According to CCSD(T)//ωB97X-D3(BJ), the electron-induced heterolytic cleavage TiCl2(NH2) → TiCl(NH2)⁺ + Cl⁻ in the gas phase (remark: not checked against measurements) has a thermochemical threshold energy at 0 K of 8.60 eV.